Calculated properties

* H-covered Si(001)-2×1, strained by +1.5% in its plane, reaction SiH4(g) + H* → SiH3* + H2(g) (exchange with a surface group; the molecule's Si atom gives one of its own H atoms to the leaving group, and takes the surface's) at a surface Si atom, 2.44 nm² cell: r²SCAN+rVV10 zero-point energy correction to the activation energy from the adsorbed state -0.12 eV, zero-point correction to E<sub>TS</sub>, with the separated reactants as the zero of energy -0.08 eV, ZPE contribution to the adsorption energy of the precursor state before reaction 0.04 eV, difference in zero-point energy between the separated products and the separated reactants (products minus reactants) -0.10 eV
* α-cristobalite SiO2(101) with 4.9 single silanols per nm², etch step (*O)3Si(NH2) + HCl(g) → (*O)3SiCl + NH3(g) (HCl replacing NH2), 1.63 nm² cell: r²SCAN+rVV10 (remark: the saddle covers only a later part of the step) zero-point correction to the activation barrier (from the start of the path) -0.01 eV, ZPE correction to E<sub>TS</sub> (referenced to the separated reactants) 0.16 eV